Calculated properties

formula  space group  system  functional  substitution energy E_sub [eV]
AgAl7  Fm-3m  Sn substitutional on Al (Sn_Al) (next to 2 Ag and 10 Al), substituted fraction x = 1/28  DFT (r2SCAN)  0.88
Hf3CuGa3  C2/m  Zr substitutional on Hf (Zr_Hf) (9-fold site), substituted fraction x = 1/18  DFT (PBEsol)  -0.23